First-principles data

CuCdGaS3 (C2221, no. 20) was studied in r²SCAN+rVV10, where its volume per atom equals 20 A^3/atom.
Within Boltzmann equation in r²SCAN, CaHf(BO3)2 (R-3, no. 148) is found to have a coherence fraction κC/(κP + κC) at 300 K from r2SCAN BTE calculations of 3.54 %, a ratio of maximum to minimum directional lattice thermal conductivity at 300 K from the Boltzmann transport equation with the r2SCAN functional of 1.66, a smallest principal value of the lattice thermal conductivity tensor at 300 K calculated with the r²SCAN functional of 4.67 W m-1 K-1, a mean ratio of phonon line width to phonon frequency at 300 K (DFT-BTE, r2SCAN) of 1.60 % and an orientation-averaged phonon thermal conductivity at 300 K from r²SCAN Boltzmann transport calculations of 6.71 W m-1 K-1.